Computed values

When CsTlCl3 (space group Fm-3m) is calculated with r²SCAN, the conduction-band effective mass is 0.31 m0.
We ran GGA-PBE on RbLaS2 (space group R-3m) (-0.8% uniaxial strain along [0001]) and found that its conduction-band effective mass is 0.65 m0.